With HSE06+D3, we obtain for Au3Ga(NO2)4(NO3)16 (P-1, #2) a calculated band gap of 3.51 eV.
Calculations on Zn2VN3 (Cmc21) with DD-r2SCANH with spin-orbit coupling yield an excess of the least direct gap over the band gap by DD-r2SCANH of 0.17 eV.